DFT results

AlRuPdIn [F-43m] by PET-OMat-S (machine-learned potential) → formation energy -0.41 eV per atom
rhombohedral BiSr2SbO6 [R-3] by DFT-PBEsol → static dielectric constant 30.0